{"compound": "InGaZnO4 quenched into the amorphous state at 270 K ps⁻¹", "system": "H atom (neighbours Zn at 1.66 Å (which has 4 O), In at 1.93 Å (5 O); nearest O at 2.39 and 2.48 Å) at an O vacancy holding one H (charge -1; as H on metal; the missing O was bonded to 1 In, 1 Ga and 1 Zn; nearest metals Zn at 1.6 Å, In at 2.0 Å, Ga at 2.5 Å, Zn at 3.1 Å and Zn at 3.5 Å)", "method": "LAK on r2SCAN geometries", "remark": "such values missed their lab check, which had only other elements; a learned potential made the glass; it may ionize in a larger cell; metals trap two of the electrons, and in HSE06 such forms are almost never as stable as charge +1; includes a lasting rearrangement of the glass", "quadrupole coupling C_Q of ²H [MHz]": -0.040, "field-gradient asymmetry η": 0.59}